First-principles data

Task: estimate the MACE-MPA-0 (machine-learned potential) result for ordered Mg0.8Zn0.2Se (space group R-3m).
Answer: V/N 20.5 Å^3/atom